rhombohedral CaMgO2 in R-3m, under biaxial strain of -0.8% in the (0001) plane / r²SCAN (remark: without LO-TO splitting) / top zone-centre optical mode: 536 1/cm
RbNCO in R3m / PBEsol / lowest optical-branch frequency at the BZ center (negative for an imaginary mode): 103.4 1/cm / orientationally averaged electronic relative permittivity εr,∞: 2.075 / long-wavelength index of refraction (isotropic average): 1.441 / birefringence n∥ − n⊥ relative to the optic axis: 0.216
tetragonal Al4BaGa3 in P4/mmm / PBEsol / lowest optical-branch frequency at the BZ center (negative for an imaginary mode): 71.23 1/cm / phonon-induced electrical resistivity parallel to the basal plane at 300 K: 12.42 μΩ-cm / c-axis electron-phonon resistivity at 300 K: 50.76 μΩ-cm / electron-phonon coupling constant λ: 0.279 / electron mean free path (EMFP) at 300 K: 14.17 nm
monoclinic ordered As2Te2Se0.5S0.5 in P2/m / LDA / Hill shear modulus: 25.83 GPa / isotropic Young's modulus in the Voigt–Reuss–Hill (VRH) scheme: 64.12 GPa / Poisson's ratio (Voigt–Reuss–Hill average): 0.241 / polycrystalline P-wave velocity: 3.522 km/s / polycrystalline transverse sound velocity: 2.056 km/s
trigonal Ga2N2NbTi3 in P3m1 / r²SCAN+SOC / E_form: -1.21 eV/atom
Cu3Zn2Al in Cmmm / HSE06 / lowest optical-branch frequency at the BZ center (negative for an imaginary mode): 50.89 1/cm
trigonal As2ClFO6Ti in P3 / G0W0+BSE / ground-state direct-exciton binding energy: 1.426 eV / optical gap (lowest bright exciton): 5.261 eV / RI at 589 nm (incl. excitons): 1.785
rhombohedral FH4K5 in R-3m, under +1.2% shear between [0001] and [11-20] / HSE06 / mean distance to the closest neighbouring atom: 2.778 Å / minimum first-shell coordination distance d_min of K: 2.723 Å / longest K bond length in the first coordination shell: 2.833 Å
tetragonal AlSbTi in P4/nmm / PBEsol / average DOS within approximately ±0.2 eV of the Fermi level: 0.789 states/eV per atom / Hill shear modulus: 46.66 GPa / isotropic Young's modulus in the Voigt–Reuss–Hill (VRH) scheme: 120.7 GPa / c11: 157.2 GPa / c12: 98.79 GPa / c13: 57.24 GPa
orthorhombic ordered Sc0.25In0.5Al0.25N in Cmmm / LDA (remark: doubtful) / hole effective mass (harmonic mean over directions): 0.584 m₀
tetragonal HfO4Pt in I4_1md / mBJ / electron effective mass: 1.27 m₀
GaAl2PSb2 in P3m1, +1.2% biaxial strain in the (0001) plane / PBEsol / lowest optical-branch frequency at the BZ center (negative for an imaginary mode): 44.34 1/cm / lattice thermal conductivity at 300 K, averaged over x, y and z: 14.87 W m-1 K-1 / κL perpendicular to c at 300 K: 15.16 W m-1 K-1 / c-axis phonon thermal conductivity κph at T = 300 K: 14.30 W m-1 K-1 / directionally averaged lattice thermal conductivity at 300 K without isotope scattering: 15.11 W m-1 K-1